First-principles data

Compound; Symmetry; System; Theory; Remark; Result; experimental value
Gd2NCl3; #60; neutral Cl vacancy (V_Cl) (4-fold site), 24-atom simulation cell; HSE06; doubtful: the run may have ended in a false, metastable or unconverged electronic or spin state; "calculated largest spacing between adjacent energy levels near the Fermi level 3.567 eV; calculated HOMO-LUMO gap 0.000 eV; net spin magnetization integrated over the cell 55.5 μB"; -
ZrTi2O6; #5; neutral O vacancy (V_O) (site 2 of 3), 36-atom simulation cell; DD-r2SCANH; doubtful; calculated largest spacing between adjacent energy levels near the Fermi level 3.838 eV; -
ordered Si3.5Ge2.5C; #5; Sn dopant on a Si site (Sn_Si) (site 4 of 4), 1 of 21 replaced; MS0; -; "calculated largest spacing between adjacent energy levels near the Fermi level 0.934 eV; calculated HOMO-LUMO gap 0.934 eV"; -
NaMoO2; P-1; neutral Na vacancy (site 1 of 2), 32-atom cell; HSE06; -; "calculated largest spacing between adjacent energy levels near the Fermi level 1.430 eV; calculated HOMO-LUMO gap 0.000 eV"; -
YSc4In3N8; #8; O dopant on a N site (O_N) (site 7 of 8), 1 of 16 replaced; r2SCAN; -; "calculated largest spacing between adjacent energy levels near the Fermi level 1.699 eV; calculated HOMO-LUMO gap 0.000 eV"; -
SrPbTi2O6; #2; neutral Li at an interstitial site (Li_i), 40-atom simulation cell; HSE06; -; "calculated largest spacing between adjacent energy levels near the Fermi level 3.451 eV; calculated HOMO-LUMO gap 0.000 eV"; Pb0.5Sr0.5TiO3 (alloy): optical gap = 3.55 eV (film)
ordered Ga0.8Al0.2As; #8; -; PBEsol; -; "calculated largest spacing between adjacent energy levels near the Fermi level 0.660 eV; calculated HOMO-LUMO gap 0.660 eV"; Ga0.8Al0.2As (alloy, F-43m): band gap = 1.7 eV (film, host layers of quantum well solar cell)
B1 MgSe; -; Ta dopant on a Mg site (Ta_Mg), 1 of 27 replaced; PBEsol; doubtful: the moment doesn't fit the electron count, so bands are partly filled on this k-mesh; "calculated largest spacing between adjacent energy levels near the Fermi level 1.514 eV; calculated HOMO-LUMO gap 0.000 eV"; undoped MgSe (zincblende, F-43m): band gap = 4.0 eV